r2SCAN+rVV10 gives the band of the scissor of CH2 bonded to two C (mixed with the bend of CH bonded to two C and Ru; 2 modes per cell) at the reacting site after the step Ru(chd)(CO)3 → Ru(chd)(CO)2* + CO (chd = 1,3-cyclohexadiene) on α-cristobalite SiO2(101) surface with 4.9 single silanol groups per nm² (1.6 nm² supercell) (remark: such values missed their lab check in r2SCAN+rVV10; the product may have lower forms) a harmonic wavenumber of the band's lowest mode of 1476 cm-1 and a harmonic wavenumber of the band's highest mode of 1500 cm-1.

r2SCAN+rVV10 gives the band of the rock of GeH3 bonded to Ge (2 modes per cell) at the reacting site after the step Ge2H6(g) → GeH3* + GeH3* (at two bonded surface atoms (bare Si and bare Ge)) on otherwise hydrogen-terminated Si(110) surface (1.3 nm² supercell) (remark: the product may have lower forms) a harmonic wavenumber of the band's lowest mode of 462 cm-1 and a harmonic wavenumber of the band's highest mode of 473 cm-1.

r2SCAN+rVV10 gives the band of the skeletal bend at N bonded to two C and Ti (mixed with the skeletal bend at Ti bonded to three N, two O and three Ru; 2 modes per cell) at the reacting site after the step Ti(NMe2)4 → Ti(NMe2)3* + NMe2* on Ru(0001) covered by a quarter monolayer of hcp-hollow O in a (2×2) structure (1.0 nm² supercell) (remark: such values missed their lab check in r2SCAN+rVV10; the product may have lower forms) a harmonic wavenumber of the band's lowest mode of 349 cm-1 and a harmonic wavenumber of the band's highest mode of 370 cm-1.